Simulation summary

crystal; symmetry; system; theory; result; experiment
HfZr2N3; No. 139; -; PET-MAD-S 1.6 (machine-learned potential); bulk modulus 213 GPa; -
RhCo2; Immm; (001) surface, 7.7 Å film; DFT (PBEsol); net moment 1.42 μB per atom; -
stishovite (silica); -; (1 1 0) facet, t_film = 8.9 Å; HSE06@PBE; ionization potential 9.10 eV; SiO2 (amorphous): ionisation energy = 9.4 eV
InSbSeTe2; No. 160; two-dimensional crystal, number of layers: 3; PBE+D3(BJ); cleavage energy 0.53 J/m²; -
Sr2PbO4-type cadmium stannate; -; (0 1 0) facet, t_film = 14.9 Å; HSE06@PBE; ionization potential 7.14 eV; -
24H-cadmium iodide; No. 156; two-dimensional crystal, number of layers: 4; SCAN; electron affinity 3.87 eV; -
Al3Ni2; No. 166; (10-11) facet, t_film = 9.5 Å; DFT (PBE); work function 4.30 eV; -
Ga2Al3As5; No. 44; -; PBE0@PBE; computed band gap 2.38 eV; -
NaYZnN2; No. 107; -; DFT (PBE); "lattice constant a 3.530 Å; lattice constant c 12.44 Å; density 4.398 g/cm³; mean distance to the nearest neighbour 2.021 Å; shortest distance between two atoms 1.814 Å"; -
Rb4Au7Sn2; No. 166; -; LAK; density of states within about 0.4 eV of the Fermi level 0.245 states/eV per atom; -
Cu2InAlO4; No. 164; -; PBE+D3(BJ); mean electron mass 0.50 electron masses; -
Ti3Se4; No. 176; neutral point defect V_Se (4-fold site), 28 atoms/cell; DFT (PBEsol); "mean outward shift of the defect site's first shell of neighbours 0.074 Å; largest shift of a host atom 0.086 Å"; -
Ta2BP; No. 166; (11-20) facet, t_film = 8.3 Å; DFT (PBE); work function 4.18 eV; -
CdSnPbCl6; No. 149; -; LDA (VWN); mean electron mass 0.36 electron masses; -
Ga3As2Sb; No. 44; (0 1 0) facet, t_film = 12.3 Å; revPBE; computed band gap 0.68 eV; -
TiVO4; P-421m; (100) surface, 4.6 Å film; DFT (PBEsol); surface energy 0.83 J/m²; -